(110)-oriented WGeSi surface (space group I4mm), slab thickness = 9.3 Å by PBE => density of states within about 0.2 eV of the Fermi level 0.617 states/eV per atom
tungsten digermanide (WGe₂) (space group I4/mmm), (100) face, slab thickness = 8.3 Å by r2SCAN => density of states within about 0.2 eV of the Fermi level 0.487 states/eV per atom
B20 PtAl (space group P213), (001) surface, 9.8 Å film by PBE => density of states within about 0.2 eV of the Fermi level 0.334 states/eV per atom
(010)-oriented TaMo surface (space group Cmmm), slab thickness = 14.0 Å by PBEsol => density of states within about 0.2 eV of the Fermi level 0.795 states/eV per atom
(112̄0)-oriented CoZnAsBr surface (space group R3m), slab thickness = 5.3 Å by RPBE => density of states within about 0.2 eV of the Fermi level 0.780 states/eV per atom
(112̄0)-oriented CoCu₃ surface (space group R3̄m), slab thickness = 6.2 Å by PBEsol => density of states within about 0.2 eV of the Fermi level 0.703 states/eV per atom, spin polarisation near the Fermi level -53.74 %, largest spin moment on one atom 1.778 μB
nickel monoarsenide (NiAs), (112̄0) thin film, approximately 7 Å thick, with Mn on the outermost Ni sites by PBEsol => density of states within about 0.2 eV of the Fermi level 0.674 states/eV per atom, spin polarisation near the Fermi level -16.12 %, largest spin moment on one atom 2.334 μB
CoFe (space group P-6m2), (11-20) surface, 6.1 Å film by PBEsol => density of states within about 0.2 eV of the Fermi level 1.099 states/eV per atom, spin polarisation near the Fermi level -63.73 %
Nb₂Mo₃, (100) thin film, ~13 Å slab cut parallel to {211} of the cubic parent structure, with W occupying the outermost Mo sites by WC => density of states within about 0.2 eV of the Fermi level 0.810 states/eV per atom
cadmium tin diphosphide (CdSnP₂) (space group R3m) by PBEsol+D3(BJ) => density of states within about 0.2 eV of the Fermi level 0.154 states/eV per atom, mean Fermi velocity 3.435 10⁵ m/s
manganese monophosphide (MnP), (001) thin film, ~9 Å thick by PBE => density of states within about 0.2 eV of the Fermi level 0.629 states/eV per atom, spin polarisation near the Fermi level -39.12 %, largest spin moment on one atom 2.277 μB
(001)-oriented B1 gadolinium mononitride surface, slab thickness = 5.0 Å by PBE => density of states within about 0.2 eV of the Fermi level 0.019 states/eV per atom, largest spin moment on one atom 6.791 μB
MoFe2B4 (space group Immm), (001) surface, 12.5 Å film by optB86b-vdW => density of states within about 0.2 eV of the Fermi level 0.523 states/eV per atom, spin polarisation near the Fermi level -46.61 %, largest spin moment on one atom 1.599 μB
HfTiGe2 (space group Amm2), (010) surface, 3.8 Å film by PBEsol => density of states within about 0.2 eV of the Fermi level 1.129 states/eV per atom
(100)-oriented LaPdGa₃ surface (space group I4̄m2), slab thickness = 8.5 Å by vdW-DF-cx => density of states within about 0.2 eV of the Fermi level 0.419 states/eV per atom
(100)-oriented MnFeNi₂ surface (space group I4̄m2), slab thickness = 3.6 Å by LDA => density of states within about 0.2 eV of the Fermi level 1.042 states/eV per atom, spin polarisation near the Fermi level -62.58 %, largest spin moment on one atom 4.282 μB
iridium (Ir), (110) face, slab thickness = 4.1 Å by PBE => density of states within about 0.2 eV of the Fermi level 1.635 states/eV per atom
Pt₂Ni₃, (100) thin film, ~8 Å slab cut parallel to {211} of the cubic parent structure, with Mn occupying the outermost Pt sites by PBEsol => density of states within about 0.2 eV of the Fermi level 1.199 states/eV per atom, spin polarisation near the Fermi level -62.36 %, largest spin moment on one atom 3.763 μB
metallic rhodium (Rh), (112̄0) thin film, ~8 Å thick by PBE => density of states within about 0.2 eV of the Fermi level 1.636 states/eV per atom
(110)-oriented Ru₂Pt surface (space group C2/m), slab thickness = 10.4 Å by PBEsol => density of states within about 0.2 eV of the Fermi level 1.379 states/eV per atom
(010)-oriented WTiSi₂ surface (space group P6̄m2), slab thickness = 8.9 Å by LDA => density of states within about 0.2 eV of the Fermi level 0.789 states/eV per atom
1T-titanium(IV) selenide, 2D slab, 4 layers thick by optB88-vdW => density of states within about 0.2 eV of the Fermi level 0.258 states/eV per atom
RuCoNiAl (space group F-43m), (110) surface, 8.1 Å film by LDA => density of states within about 0.2 eV of the Fermi level 1.422 states/eV per atom, spin polarisation near the Fermi level -2.11 %, largest spin moment on one atom 1.224 μB
(100)-oriented HfTiN surface (space group Cmmm), slab thickness = 13.9 Å by PBEsol => density of states within about 0.2 eV of the Fermi level 0.601 states/eV per atom
(001)-oriented rock-salt tantalum monocarbide surface, slab thickness = 4.4 Å by PBEsol => density of states within about 0.2 eV of the Fermi level 0.351 states/eV per atom
Cu3Sn, (0001) film, about 9 Å thick, with Ga for the outermost Sn by PW91 (remark: doubtful) => density of states within about 0.2 eV of the Fermi level 0.454 states/eV per atom
(100)-oriented ThCr2Si2-type BaPd₂As₂ surface (space group I4/mmm), slab thickness = 8.9 Å by vdW-DF-cx => density of states within about 0.2 eV of the Fermi level 0.390 states/eV per atom
Ag (space group Fm-3m), (001) surface, 10.1 Å film by vdW-DF => density of states within about 0.2 eV of the Fermi level 0.271 states/eV per atom
VAsBr (space group P3m1), 2D slab, 2 layers thick by MS2 => density of states within about 0.2 eV of the Fermi level 0.461 states/eV per atom, spin polarisation near the Fermi level 25.39 %, largest spin moment on one atom 1.102 μB
nickel monosilicide (NiSi) (space group Pmmn), (100) face, slab thickness = 13.3 Å by r2SCAN => density of states within about 0.2 eV of the Fermi level 0.296 states/eV per atom
(001)-oriented CuAu₂ surface (space group C2/c), slab thickness = 9.1 Å by PBEsol => density of states within about 0.2 eV of the Fermi level 0.289 states/eV per atom
2H-tantalum(IV) sulfide (space group P6₃/mmc) by SCAN => density of states within about 0.2 eV of the Fermi level 0.723 states/eV per atom